[transition-state theory on optB88-vdW//r²SCAN+rVV10] pristine W(110), reaction [C5H7O2]* + MoCp2H2 → H* + [C5H7O2]MoH(C5H5)2* (MoCp2H2 = bis(cyclopentadienyl)dihydridomolybdenum) at a full inhibitor layer of acetylacetone (enol) (bound by Hacac → C5H7O2* + ½ H2; 2.7 per nm²), 1.48 nm² surface unit cell, gas-phase pressure of 10 Pa (remark: not checked against measurements; from a constrained structure, not a true saddle; with estimated vibrations): log10(k/s⁻¹) from the adsorbed state at 250 °C = -39.4
[transition-state theory on optB88-vdW//r²SCAN+rVV10] aminated monoclinic HfO2(001) with 3.8 × 10¹⁴ cm⁻² bridging NH2 and 3.8 × 10¹⁴ cm⁻² bridging OH, reaction [C6H5N]H* + HfCl4 → [C6H5N]HfCl3* + HCl at a full inhibitor layer of aniline (bound by aniline + NH2* → C6H6N* + NH3; 3.8 per nm²), less one molecule per cell,, 1.06 nm² surface unit cell, gas-phase pressure of 10 Pa (remark: not checked against measurements; from a constrained structure, not a true saddle; the slab has a lower form; the true top may be higher; with estimated vibrations): log10(k/s⁻¹) from the adsorbed state at 250 °C = 0.8
[transition-state theory on HSE06-D3(BJ)//r²SCAN+rVV10] wurtzite-type CoO(0001) surface with a bridging OH coverage of 5.7 nm⁻² (model of the native oxide of Co), reaction Ru(tmm)(CO)3 → C7H5O3Ru* + H* (by C-H scission, and then H2O leaves to the gas; Ru(tmm)(CO)3 = tricarbonyl(trimethylenemethane)ruthenium) at a full inhibitor layer of 3-hexyne (bound by hexyne + H* → C6H11*; 2.8 per nm²), less one molecule per cell,, 1.40 nm² surface unit cell, gas-phase pressure of 10 Pa (remark: not checked against measurements; from a constrained structure, not a true saddle; the highest top is that of the by-product's leaving; the true top may be higher; with estimated vibrations): log10(k/s⁻¹) from the adsorbed state at 250 °C = -6.5
[transition-state theory on rev-vdW-DF2//r²SCAN+rVV10] pristine Ru(0001), reaction Ru(tmm)(CO)3 → Ru(tmm)(CO)2* + CO* (Ru(tmm)(CO)3 = tricarbonyl(trimethylenemethane)ruthenium) at a full inhibitor layer of (3-aminopropyl)triethoxysilane (bound by APTES → SiC9H22NO3* + ½ H2; 1.3 per nm²), 1.57 nm² surface unit cell, gas-phase pressure of 10 Pa (remark: not checked against measurements; from a constrained structure, not a true saddle; the inhibitors move aside, over an unknown barrier; the rate leaves out the wait in a deeper state, so may be far too fast; the top may be a constrained point on the way into the layer; with estimated vibrations): log10(k/s⁻¹) from the adsorbed state at 250 °C = 7.2
[transition-state theory on HSE06-D3(BJ)//r²SCAN+rVV10] amorphous Al2O3 with a surface F density of 7.2 nm⁻², reaction [C6H7N]* + MoCl5 → [C6H7N]·MoCl5 at a full inhibitor layer of aniline (bound by aniline → aniline*; 0.9 per nm²), 1.11 nm² surface unit cell, gas-phase pressure of 10 Pa (remark: not checked against measurements; one patch of a glass that a learned potential made; the slab has a lower form; with estimated vibrations): log10(k/s⁻¹) from the adsorbed state at 400 °C = 3.4
[transition-state theory on rev-vdW-DF2//r²SCAN+rVV10] amorphous WO3 with 4.1 OH per nm² (a model of tungsten's native oxide), carrying the product of O-H* + Ru(C6H6)(chd) → O-Ru(C6H6)(chd·H)*, reaction Ru(C6H6)(chd·H)* + H2 → RuH(C6H6)* + chd·H2, 1.46 nm² surface unit cell, gas-phase pressure of 10 Pa (remark: not checked against measurements; a lower path may exist; one patch of a glass that a learned potential made; with estimated vibrations): log10(k/s⁻¹) from the adsorbed state at 250 °C = 6.3
[transition-state theory on rev-vdW-DF2//r²SCAN+rVV10] bare Cu(111), reaction Ru(tmm)(CO)3 → Ru(tmm)(CO)2* + CO* (Ru(tmm)(CO)3 = tricarbonyl(trimethylenemethane)ruthenium) at a full inhibitor layer of 1,2,4-triazole (bound by triazole → C2H2N3* + ½ H2; 5.4 per nm²), 1.48 nm² cell, gas at 10 Pa (remark: not checked against measurements; a spectator ligand has slipped on or left its metal; the inhibitors move aside, over an unknown barrier; with estimated vibrations): log10(k/s⁻¹) from the adsorbed state at 250 °C = -9.4
[transition-state theory on ωB97M-V//r²SCAN+rVV10] non-crystalline Si3N4 with areal densities of 4.3 F and 4.3 NH per square nanometre, reaction N-H* + Ru(dmbd)(CO)3 → N-Ru(CO)3(dmbd·H)* (Ru(dmbd)(CO)3 = tricarbonyl(2,3-dimethylbutadiene)ruthenium), 1.16 nm² surface unit cell, gas-phase pressure of 10 Pa (remark: r2SCAN+rVV10 missed its lab check on sticking probabilities; its edge-sharing tetrahedra may be unusually reactive; one patch of a glass that a learned potential made; the slab has a lower form; with estimated vibrations): log10(k/s⁻¹) from the adsorbed state at 250 °C = -9.6